According to r2SCAN+rVV10, Al₃AgP₂Te₂ (P4̄m2) has a formation energy of -0.51 eV per atom.
At the r2SCANh level, Ti₁₅HfSr₄Ba₁₂O₄₈ (R3m) shows a calculated band gap of 3.62 eV.